Within r²SCAN, a Zn atom (bonded to 5 O; 2.43 Å from the defect) at interstitial H (charge +1; as a hydroxyl; nearest metals Zn at 2.3 Å, Zn at 2.4 Å, In at 2.6 Å, Zn at 2.7 Å and Ga at 2.9 Å) in reduced-density amorphous InGaZnO4 (ρ = 4.75 g cm⁻³) (remark: such values missed their lab check; a learned potential made the glass) is found to have a nuclear quadrupole coupling constant C_Q of ⁶⁷Zn of -16.2 MHz and an asymmetry parameter η of the electric field gradient tensor of 0.88. Within r²SCAN ΔSCF, Cu on Ga's site in CuAu-I ordered InGaAs2 (P-4m2) (In and Ga in alternate (001) planes (the real alloy is mostly random), charge -2, atom: Ga with 4 As at 2.43 to 2.50 Å, 4.1 Å from the defect) (remark: such values missed their lab check, which had only other elements; one k-point can split like atoms by about 0.3 eV) is found to have a Ga 2p binding energy shift with respect to the pristine bulk of -0.53 eV, a Ga 2p initial-state CLS vs. defect-free bulk of -0.51 eV and a screening contribution to the Ga 2p binding-energy shift with respect to the pristine crystal of -0.02 eV. the gas-phase reaction Ga(allyl)Me2 → GaMe2 + allyl was studied in CCSD(T)//PBE0-D3(BJ) (remark: not checked against measurements; the program warned about an electronic state), where its DH_298 (bond dissociation enthalpy) equals 259.3 kJ/mol. WF6 adsorbed on the clean α-Al2O3(0001) surface (coverage 0.73 per nm², reacted: split into WF4 (on Al and O) and 2 × F (on Al), 2 W-F bonds opened) was studied in ωB97M-V//r²SCAN+rVV10 (remark: not checked against measurements; other products may be lower), where its reactive adsorption energy relative to the gas-phase molecule (negative = exothermic) equals -3.76 eV. An O atom (bonded to 5 In at 2.18 to 2.58 Å) in amorphous InZnO_x (In/Zn = 5/1) (pristine structure from quench run 1) was studied in r²SCAN (remark: such values missed their lab check; a learned potential made the glass), where its electric quadrupole coupling constant C_Q of the O-17 nucleus equals -1.80 MHz and its asymmetry parameter η of the electric field gradient tensor equals 0.38. Within binary-encounter-Bethe (BEB) theory on Hartree-Fock orbitals with an ωB97M-V threshold, gaseous BFCl (name: chlorofluoroboron) (remark: not checked against measurements) is found to have a total electron-impact ionization cross section Q_ion(10 eV) of 0.0508 Å², a total electron-impact ionization cross section Q_ion(12 eV) of 0.210 Å², a total electron-impact ionization cross section Q_ion(15 eV) of 0.614 Å², a total electron-impact ionization cross section Q_ion(20 eV) of 1.66 Å², a total electron-impact ionization cross section Q_ion(30 eV) of 3.44 Å² and a total electron-impact ionization cross section Q_ion(50 eV) of 5.05 Å². w-AlN:Sc with Sc at 29.2% of cation sites (σ = 0, Al34Sc14N48 SQS (one configuration), homogeneous P reversal, wurtzite → h-BN-like → inverted wurtzite) was studied in GGA-PBEsol (remark: not checked against measurements), where its transition-state energy for polarization switching, relative to the initial polar state equals 70.9 meV per formula unit and its relative energy of the reversed state (initial state = 0, dopants not redistributed) equals 2.0 meV per formula unit. Mg in place of one Si atom 4.9 Å below the Ni/Si-terminated NiSi(111) surface (axes b < a < c) was studied in RPBE on rescaled rev-vdW-DF2 geometries (remark: the same calculation in rev-vdW-DF2 missed its lab check on pure metals), where its E_f(Mg_Si) with respect to solid Mg and Si equals 0.60 eV. Si(B) in hexagonal boron nitride was studied in r²SCAN+rVV10 with HSE06 band edges (remark: a charge may not be stable; such peaks were too low in GaN; this method missed its lab check on levels), where its emission peak energy for radiative hole capture in charge state 0 equals 1.74 eV. An O atom (bonded to 3 Ga; 3.01 Å from the defect) at interstitial H (charge +1; as a hydroxyl; nearest metals Ga at 2.4 Å, Ga at 2.6 Å, Ga at 2.6 Å, Ga at 3.1 Å and Ga at 3.4 Å) in amorphous Ga2O3 was studied in LAK on r²SCAN geometries (remark: such values missed their lab check; a learned potential made the glass; includes a lasting rearrangement of the glass), where its electric quadrupole coupling constant C_Q of the O-17 nucleus equals 4.70 MHz. Within RPBE on r²SCAN+rVV10 geometries, Ag adatom on free-standing 1H-WSe2 monolayer with a W monovacancy (remark: not checked against measurements; leaving the opening costs more) is found to have an energy barrier for penetration through the sheet from above, measured from the landing site of 0.03 eV and a penetration barrier from below, relative to the landing site of 0.03 eV. Within ωB97M-V//ωB97X-D3(BJ), the gas-phase dissociation AlCpCl2 → AlCpCl + Cl (remark: not checked against measurements) is found to have a D_0 of 4.91 eV. Within ωB97X-D3(BJ), gaseous BMeEt⁻ (singlet, anion of: ethyl(methyl)boron) is found to have a vibrational zero-point energy of 2.757 eV. Within transition-state theory on rev-vdW-DF2//r²SCAN+rVV10, MoOF4 adsorbed on a full inhibitor layer of acetylacetone (enol) (bound by Hacac + NH2* → C5H7O2* + NH3; 3.4 per nm²), less one molecule per cell, on a-Si3N4 with an areal density of 4.3 per nm² for NH2 and 4.3 per nm² for NH (lateral cell area: 1.16 nm²) (remark: not checked against measurements; one patch of a glass that a learned potential made; the slab has a lower form; with estimated vibrations) is found to have an Arrhenius activation energy E_a,des for desorption of the intact molecule, T = 400 °C of 1.04 eV, a lg(k_des/s⁻¹), molecular desorption, T = 250 °C of 7.5, a lg(k_des/s⁻¹), molecular desorption, T = 400 °C of 9.7 and a lg(k_des/s⁻¹), molecular desorption, T = 550 °C of 11.1. Within PBE0-D3(BJ), the gas-phase reaction GeCp2 + H2O → GeCp(OH) + CpH (remark: not checked against measurements) is found to have a ΔH_rxn at 298 K of 6.3 kJ/mol and an entropy change of the reaction at 298 K and 1 bar of 13 J/(mol K). the aqueous conversion of [Hf(HO2)2(O2)(OH)2]²⁻ (distorted pentagonal bipyramidal, singlet, ligand bound by 4 O and 1 OH, protonated at O and coordinated O) to [Hf(HO2)(O2)2(OH)]²⁻ (pentagonal bipyramidal, singlet, ligand bound by 5 O and 1 OH, protonated at coordinated O) (balanced by liquid water; ligand, in any protonation state: peroxide) was studied in r²SCAN-D4/SMD//B3LYP-D4 with no outer waters (remark: not checked against measurements), where its ΔG°(25 °C) equals -1.5 kJ/mol. Within LAK + Boltzmann transport with a constant relaxation time, CaRhSn2 (Cmcm) (r²SCAN geometry, a < c < b setting) (remark: the same calculation in r2SCAN missed its lab check on Hall coefficients for a constant mean free path; a component's sign depends on the scattering that is assumed) is found to have an ordinary R_H (B ∥ a, B → 0, 295 K) of 2.70 ×10⁻¹⁰ m³/C, an ordinary Hall coefficient for B ∥ b and ω_cτ ≪ 1 at 295 K (R_H < 0 for electrons) of 5.54 ×10⁻¹⁰ m³/C, a weak-field ordinary Hall constant at 295 K for a c-axis field (positive if hole-like) of 3.62 ×10⁻¹⁰ m³/C and a low-field ordinary Hall constant at 295 K, averaged over field directions (positive if hole-like) of 3.95 ×10⁻¹⁰ m³/C. Within r²SCAN+rVV10, polar orthorhombic (Pca21) ZrO2 with Y on 6.25% of the cation sites, Gd on 6.25% of the cation sites and compensating vacancies on 3.12% of the O sites (stress-free, one quasi-random Zr28Y2Gd2O62 cell) (remark: a more distorted form of the stress-free polar phase is lower) is found to have an effective number of nearest neighbors of Y of 6.8, an average bond distance of Y to its bonded neighbors of 2.294 Å, an effective number of nearest neighbors of Zr of 6.5, an average bond distance of Zr to its bonded neighbors of 2.137 Å, an effective number of nearest neighbors of Gd of 6.9 and an average bond distance of Gd to its bonded neighbors of 2.333 Å. Ag on Mo's site at the 1/2⟨111⟩ edge dislocation in Mo (Im-3m) (Burgers vector 1/2⟨111⟩, line along ⟨112⟩, glide plane (110), one defect per 7.7 Å of line) was studied in r²SCAN on PBEsol geometries (remark: this method missed its lab check in other metals), where its segregation energy to the dislocation, sign chosen so that positive means attraction equals 1.02 eV. Within ωB97M-V/SMD//B3LYP-D4 with 12 explicit outer waters, [Mo(H2O)6]³⁺ + NO3⁻ ⇌ [Mo(NO3)(H2O)5]²⁺ + H2O in water (ligand, in any protonation state: nitrate) (remark: this method missed its lab check; the method's mean absolute error on like measurements is 1.8 log units) is found to have a log10 of the stability constant at 25 °C of 1.6 and a standard free energy of reaction (ΔG°_r, 25 °C) of -9.1 kJ/mol. the gas-phase reaction AlCl3 + H2O → AlCl2(OH) + HCl was studied in transition-state theory on PBE0-D3(BJ)//ωB97M-V (remark: not checked against measurements; the saddle lies below the separated products; the reactants first form a complex; the barrier from the reactants' complex may be much higher), where its base-10 logarithm of the per-molecule reaction rate in s⁻¹ at 200 °C and p(co-reactant) = 100 Pa equals 5.1, its base-10 logarithm of the per-molecule reaction rate in s⁻¹ at 300 °C and p(co-reactant) = 100 Pa equals 5.2 and its base-10 logarithm of the per-molecule reaction rate in s⁻¹ at 400 °C and p(co-reactant) = 100 Pa equals 4.9. The N(O)–Vac(O) complex in monoclinic zirconia (charge -1, on the O site with 4 Zr at 2.15 to 2.27 Å, atom: Zr with 5 O at 2.08 to 2.25 Å and 1 N at 2.14 Å, 2.1 Å from the defect) was studied in r²SCAN ΔSCF (remark: such values missed their lab check, which had only other elements), where its Zr 3d binding energy shift with respect to the pristine bulk equals -1.37 eV, its Zr 3d initial-state CLS vs. defect-free bulk equals -0.77 eV and its screening contribution to the Zr 3d binding-energy shift with respect to the pristine crystal equals -0.60 eV. Within r²SCAN+rVV10 with PBEsol's Born charges and ε∞, perovskite CaTiO3 with 1 Hf for Ti in 8 formula units (stress-free, space group P1, pseudocubic axes a ≤ b ≤ c, single domain at 0 K and fixed strain) (remark: this method missed its lab check; functionals disagree on how polar it is; the cell is polar, so this may be a frozen ferroelectric's response; r2SCAN+rVV10 overestimates undoped CaTiO3's permittivity) is found to have an ε_r along a between E = −1 and +1 MV/cm of 164, an a-axis polarisation induced by a field of 1 MV/cm in the less polarisable sense of 14.04 μC/cm2, an ESD at 1 MV/cm along a (stiffer bias polarity) of 5.42 J/cm³, an induced polarization P_ind (1 MV/cm, E ∥ a, softer sense) of 14.89 μC/cm2 and an energy storage density at 1 MV/cm along the a axis, in the softer sense of 5.42 J/cm³. N(Ga) in wurtzite gallium nitride (P63mc) (C3v-symmetric defect, net charge +1) was studied in RPBE at r²SCAN's lattice, where its average N–N bond length over 3 bonds to the defect N equals 1.488 Å.